Calculated properties

[DFT-PBEsol] SiC (F-43m), in compression along [111], other stresses relaxed (remark: not checked against measurements): first-peak true compressive stress of the perfect crystal = 114.5 GPa, engineering compression strain ε_peak corresponding to the peak stress = 24 %
[DFT-HSE06] 2H-molybdenum(IV) selenide, Ag at the Mo position (remark: a charge may not be stable): free-to-bound emission linewidth at 300 K (hole capture in charge state -2) = 0.17 eV
[r2SCAN+rVV10 on rescaled rev-vdW-DF2 geometries] Cu substituting for one Si atom at a depth of 5.1 Å in Si/Ti-terminated Ti5Si3(0001) (remark: the same calculation in rev-vdW-DF2 missed its lab check on pure metals; the slab may have a lower magnetic state): substitutional energy of Cu at the Si site (μ_Cu and μ_Si from the pure solids) = 2.21 eV
[LAK on r2SCAN geometries] amorphous 2:3:1 indium-gallium-zinc oxide, O atom (bonded to 3 In at 2.02 to 2.18 Å), no defects, quench #4 (remark: such values missed their lab check; a learned potential made the glass): ¹⁷O C_Q = 5.53 MHz
[transition-state theory with Eckart tunneling on CCSD(T)//ωB97X-D3(BJ)] the gas-phase ligand exchange ZrH2Cl2 + SiH4 → ZrH3Cl + SiH3Cl (remark: not checked against measurements; its basis overbinds saddles with such heavy atoms, so the barrier is probably too low): log₁₀ of the rate coefficient in cm³ molecule⁻¹ s⁻¹ at 100 °C in the high-pressure limit = -28.7, log₁₀ of the rate coefficient in cm³ molecule⁻¹ s⁻¹ at 200 °C in the high-pressure limit = -25.3, log₁₀ of the rate coefficient in cm³ molecule⁻¹ s⁻¹ at 300 °C in the high-pressure limit = -23.2, log₁₀ of the rate coefficient in cm³ molecule⁻¹ s⁻¹ at 400 °C in the high-pressure limit = -21.8
[rev-vdW-DF2] bare tetragonal SrTiO3(001), SrO-ended, ordered monolayer of the thiol C18H38S (R-SH → RS* + H*, R = octadecyl, H* on a surface anion), Γ = 3.3 molecules nm⁻², 1/cell (remark: this kind of calculation missed its lab check): height of the monolayer's topmost atom above that of the uncoated surface, excluding hydrogen atoms = 15.8 Å
[PBEsol on r2SCAN geometries] dinickel silicide (Pnma), Ga interstitial (remark: not checked against measurements; it pushes an atom of Si off its site): Ga defect formation energy (reference: elemental bulk Ga) = 3.61 eV
[TASK] interstitial H near the interface of pseudomorphic Si on Si0.75Ge0.25(001), 6.8 Å into the Si from interface 1, bonded to 2 Si at charge +1, bonded to 1 Si at charge -1 (remark: one site in one model; a metastable level in HSE06; its depth differs with its charge; the same calculation in HSE06 missed its lab check): +1/0 trap level above the Si0.75Ge0.25 valence band edge = 0.52 eV
[harmonic transition-state theory on RPBE//rev-vdW-DF2] reaction Ni(dmap)2* → Ni(dmap)* + dmap* on Al/Ni-terminated NiAl(110) precovered with 1.2 dmap per nm², 1.64 nm² cell, dmap: 1-dimethylamino-2-propoxide (remark: the layer has a lower arrangement that the search missed; the search may have missed a lower arrangement of the layer; may be too fast, as any rise to the separated fragments isn't counted; DFT didn't follow the whole path; the reactant is unbound in this method, so this means little): lg(k_fwd/s⁻¹) at 200 °C = 13.0, lg(k_fwd/s⁻¹) at 300 °C = 13.1, lg(k_fwd/s⁻¹) at 400 °C = 13.1
[RPBE//rev-vdW-DF2] the reaction RhCl(PF3)2* → RhCl(PF3)* + PF3* on Rh(211) precovered with 7.9 CH3 per nm², 1.78 nm² cell (remark: the layer rearranges into a higher form than its reference, and a lower one may exist; the search may have missed a lower arrangement of the layer; only an estimate, as no saddle converged): ETS − E(gas-phase reactant) = 2.74 eV
[r2SCAN-D4/SMD//B3LYP-D4 with no outer waters] aqueous conversion of [Fe(C2HO4)(H2O)4]⁺ (octahedral, quintet, ligand bound by 2 carboxyl O, protonated at carboxyl O) to [Fe(C2HO4)(H2O)5]⁺ (octahedral, quintet, ligand bound by 1 carboxyl O, protonated at carboxyl O), balanced by liquid water; ligand, in any protonation state: oxalate (remark: not checked against measurements): ΔG⦵ at 25 °C = 14.1 kJ/mol
[optB88-vdW//rev-vdW-DF2] the reaction Al(C2H5)3* → Al(C2H5)2* + C2H5* on Al-terminated θ-CuAl2(001) precovered with 1.1 hfac per nm², 1.83 nm² cell, hfac: hexafluoroacetylacetonate (remark: the same calculation in rev-vdW-DF2 missed its lab check on clean surfaces' barriers; the surface itself rearranges): reaction barrier measured from the adsorbed reactant = 0.22 eV, ETS − E(gas-phase reactant) = -1.41 eV
[DFT-HSE06] bixbyite indium sesquioxide (Ia-3), W–vacancy complex (W_In–V_In), charge +1, spin 1/2, on the In site with 6 O at a mean 2.18 Å and the In site with 6 O at a mean 2.19 Å, about C1 symmetry, nucleus: In with 6 O at 2.11 to 2.22 Å, 2.16 Å from the atom with the most spin (remark: this charge is never the stable one; the isotropic part lacks core polarization): A(¹¹⁵In) principal value (smallest in magnitude) = -120 MHz, intermediate-magnitude principal value of the ¹¹⁵In hyperfine tensor = -123 MHz, ¹¹⁵In hyperfine A-tensor eigenvalue with the largest absolute value = -128 MHz
[DFT-PBEsol] In-doped wurtzite GaN with In on 16.7% of cation sites, (0001) film, biaxial strain ε = +3%, one Ga40In8N48 quasirandom cell, lowest-lying unconstrained +P to −P path found, 48 f.u. (remark: not checked against measurements): ΔEsw (switching barrier) = 94.3 meV per formula unit
[r2SCAN on HSE06 geometries] wurtzite aluminium nitride (P63mc), Be–Mg complex (Be_Al–Mg_Al), charge 0, spin 1, about C1 symmetry, nucleus: Mg with 4 N at 1.99 to 2.21 Å, part of the defect, 3.8 Å from the atom with the most spin: magnesium-25 quadrupole coupling constant eQV_zz/h = 17.4 MHz, local spin population from Voronoi analysis = 0.030 electrons
[rev-vdW-DF2] pristine Al(111) slab, band of the symmetric C-H stretch of CH3 bonded to Si (3 modes per cell) at the reacting site before the step SiMe3* → SiMe2* + Me* (earlier: SiMe3(NMe2) dissociates at its bond to NMe2), in-plane cell area of 1.1 nm² (remark: such values missed their lab check in r2SCAN+rVV10): intensity-weighted band center in the harmonic approximation = 2919 cm-1